Calculated properties

With r²SCAN, we obtain for ThAuSi (P-6m2) a ρ × λ (worst axis) of 18.5 ×10⁻¹⁶ Ω m².